Calculated properties

LaNaPbSeTe2 in Cmcm, No. 63 was studied in DFT-HSE06, where its frequency of the lowest Γ-point optical mode (negative values denote imaginary frequencies) equals -46.29 cm⁻¹.

CdKNaSe2 in I-4m2, No. 119 (at the lattice parameters of KNaCdTe2) was studied in r2SCAN+D3(BJ), where its frequency of the lowest Γ-point optical mode (negative values denote imaginary frequencies) equals -37.59 cm⁻¹, its average electronic part of the relative permittivity equals 4.476 and its n∞ (orientational average) equals 2.116.

Within DFT (LDA), GeZn2 in Fm-3m, No. 225 (at the lattice parameters of Zn2Si) is found to have a frequency of the lowest Γ-point optical mode (negative values denote imaginary frequencies) of 147.7 cm⁻¹.

AlFe2Si in P4/mmm, No. 123 (-1.2% isotropic strain within the (100) plane) was studied in DFT-HSE06, where its frequency of the lowest Γ-point optical mode (negative values denote imaginary frequencies) equals 217.9 cm⁻¹.

Ti6Zn2C in P4/mmm was studied in PET-MAD-S 1.6 (machine-learned potential), where its frequency of the lowest Γ-point optical mode (negative values denote imaginary frequencies) equals 125.3 cm⁻¹.

Mo2Ni6Ru3W in C2/m, No. 12 (-3.6% isotropic strain within the (001) plane) was studied in DFT-r2SCAN, where its frequency of the lowest Γ-point optical mode (negative values denote imaginary frequencies) equals 93.19 cm⁻¹.

Within DFT-r2SCAN, CdHgZn3Te5 in R3m is found to have a frequency of the lowest Γ-point optical mode (negative values denote imaginary frequencies) of 20.14 cm⁻¹ and a κ_lat ⊥ c at 300 K of 2.932 W/mK.

IrRbSe2 in R-3m, No. 166 was studied in DFT-r2SCAN, where its frequency of the lowest Γ-point optical mode (negative values denote imaginary frequencies) equals 72.01 cm⁻¹.

Within DFT-r2SCAN, GeInF5 in C2/c (on the lattice of GeBiF5) is found to have a frequency of the lowest Γ-point optical mode (negative values denote imaginary frequencies) of -65.18 cm⁻¹, an average electronic part of the relative permittivity of 2.407 and a n∞ (orientational average) of 1.552.

Within DFT-PBEsol, Mg5ZnO6 in P4/mmm (+2% biaxial strain in the (001) plane) is found to have a frequency of the lowest Γ-point optical mode (negative values denote imaginary frequencies) of 119.8 cm⁻¹, a directionally averaged lattice thermal conductivity κL at 300 K of 15.33 W/mK, a κ_lat ⊥ c at 300 K of 17.55 W/mK, a lattice thermal conductivity κL along c at 300 K of 10.88 W/mK and a direction-averaged lattice contribution to the thermal conductivity at 300 K with every element isotopically pure of 15.80 W/mK.

Within rVV10, Pt2Se4Te2Ti in P-3m1, No. 164 is found to have a frequency of the lowest Γ-point optical mode (negative values denote imaginary frequencies) of 25.61 cm⁻¹.

rock-salt lead telluride (+3.6% [111] uniaxial strain) was studied in SevenNet-0 (machine-learned potential), where its frequency of the lowest Γ-point optical mode (negative values denote imaginary frequencies) equals 37.93 cm⁻¹.